Simulation summary

When the Mg_C-H_i complex in cubic diamond (carbon) (charge 0, spin 1/2, about Cs symmetry, nucleus: C with 4 C at 1.50 to 1.60 Å and 1 Mg at 2.01 Å, 1.53 Å from the atom with the most spin, mean of 2 alike) is calculated with r²SCAN on HSE06 geometries (remark: in a test radical the isotropic part was over 25% off the all-electron value), the isotropic ¹³C hyperfine coupling a is -9.07 MHz and the axial ¹³C hyperfine coupling b (A∥ = a + 2b) is 1.56 MHz. We ran DD-PBE0 on HSE06 geometries on Be on Si's site next to N on C's site in 4H-SiC [P63mc] (4H polytype, charge 0, spin 1/2, on the hexagonal site of C and the hexagonal site of Si, about Cs symmetry, nucleus: C with 4 Si at 1.88 to 1.89 Å, 2.98 Å from the atom with the most spin) and found that its isotropic ¹³C hyperfine coupling a is 7.32 MHz, its axial ¹³C hyperfine coupling b (A∥ = a + 2b) is 4.28 MHz and its net spin on the atom (in its Voronoi cell) is 0.038 electrons.